DFT results

α-cristobalite SiO2 (101) with a trimethylsiloxy grafting density of 2.4 nm⁻² and a surface OH density of 2.4 nm⁻², C atom (in a molecule with no bond to the surface; bonded to H and 2 C) of intact adsorbed 2,2,6,6-tetramethyl-3,5-heptanedione (enol), surface coverage 0.61 nm⁻² by r2SCAN ΔSCF on r2SCAN+rVV10 geometries (remark: not checked against measurements; one of several forms of this termination) → core-level C 1s binding-energy shift (relative to C bonded to H and 2 C in gaseous Hthd) -0.05 eV, initial-state part of the C 1s shift (relative to C bonded to H and 2 C in gaseous Hthd) 0.61 eV, final-state (screening) part of the C 1s shift (relative to C bonded to H and 2 C in gaseous Hthd) -0.66 eV
bare monoclinic HfO2(-111), C atom (bonded to 3 H and N; one of 5 alike) of intact adsorbed ZrCp(NMe2)3, coverage 0.76 per nm² by HSE06 ΔSCF on r2SCAN+rVV10 geometries (remark: not checked against measurements) → core-level C 1s binding-energy shift (relative to C bonded to 3 H and N in gaseous ZrCp(NMe2)3) -0.37 eV
a-Al2O3 (7.2 OH/nm²), C atom (bonded to 2 H and 2 C; one of 2 alike) of intact adsorbed BuNH2, surface coverage 0.90 nm⁻² by r2SCAN ΔSCF on r2SCAN+rVV10 geometries (remark: not checked against measurements; one small patch, and a learned potential made the glass; the surface is metastable, as it has a lower form) → core-level C 1s binding-energy shift (relative to C bonded to 2 H and 2 C in gaseous BuNH2, a mean over 2 such atoms) -0.11 eV, initial-state part of the C 1s shift (relative to C bonded to 2 H and 2 C in gaseous BuNH2, a mean over 2 such atoms) 0.68 eV, final-state (screening) part of the C 1s shift (relative to C bonded to 2 H and 2 C in gaseous BuNH2, a mean over 2 such atoms) -0.79 eV